{"formula": "(100) Cu3In2AlO6 surface", "sg": "C2/m", "case": "t_film = 7.1 Å", "xc": "LDA", "electron affinity (EA) [eV]": 5.81}
{"formula": "Cr5Te5S3", "sg": "Cm", "xc": "HSE06", "net spin moment [μ_B/atom]": 1.11}
{"formula": "AgTaS3", "sg": "Cmcm", "case": "substitutional P on the S site (P_{S}) (4-fold site), 16.7% P-doped", "xc": "LDA (VWN)", "remark": "doubtful", "density of states N(E) averaged over approximately E_F ± 0.4 eV [states/eV per atom]": 0.252}
{"formula": "Hg3Zn3Se3Te2S", "sg": "P31m", "case": "substitutional Ga on the Zn site (Ga_{Zn}), on 1 of 9 sublattice sites", "xc": "PBE", "remark": "doubtful", "substitutional energy [eV]": 0.69}
{"formula": "InGaPAs", "sg": "P3m1", "xc": "PBEsol", "lattice parameter along the a axis [Å]": 4.055, "lattice parameter c [Å]": 6.741, "density [g/cm3]": 5.025, "⟨d_NN⟩ [Å]": 2.471, "shortest interatomic contact [Å]": 2.444}
{"formula": "InGaAlAs3", "sg": "P3m1", "xc": "PBEsol", "lattice parameter along the a axis [Å]": 4.108, "lattice parameter c [Å]": 10.08}
{"formula": "HfZr3Nb2N6", "sg": "P-6m2", "case": "Sn substituting for Zr (site 1 of 2), 8.33% Sn", "xc": "r2SCAN", "lattice parameter along the a axis [Å]": 3.100, "lattice parameter c [Å]": 16.68, "average distance from the dopant site to its 6 nearest neighbors [Å]": 2.401, "volume change per atom [%]": 0.820}
{"formula": "GaBP2", "sg": "R3m", "xc": "LDA", "elastic modulus C33 [GPa]": 294.1, "elastic modulus C44 [GPa]": 76.51, "VRH Poisson's ratio": 0.210, "empirically estimated Vickers hardness [GPa]": 12.69, "polycrystalline longitudinal elastic wave velocity v_l [km/s]": 7.705, "polycrystalline shear wave velocity [km/s]": 4.669}
{"formula": "silver chloride", "case": "(001)-oriented slab, thickness ≈ 11 Å, Li substituted for the outermost Ag", "xc": "r2SCAN", "⟨d_NN⟩ [Å]": 2.559, "thickness between the outermost atoms [Å]": 8.173, "d_NN between a substituted site and the rest of the film [Å]": 2.443}
{"formula": "thortveitite (Sc2Si2O7)", "sg": "C2/m", "case": "(110) surface, 5.1 Å film", "xc": "PBE", "IP [eV]": 6.98}
{"formula": "PbCdI4", "sg": "R-3m", "case": "neutral vacancy on the I sublattice (V_{I}) (next to 3 Cd), relative to the pure elements, supercell of 24 atoms", "xc": "PET-OMat-S+D3(BJ) (machine-learned potential)", "E_f [eV]": 2.67}
{"formula": "Ta2WMoP4", "sg": "Amm2", "case": "neutral vacancy on the Ta sublattice (V_{Ta}) (site 1 of 2), relative to the pure elements, supercell of 24 atoms", "xc": "PBE", "remark": "doubtful: it includes the strain energy of another functional's geometry", "E_f [eV]": 3.27}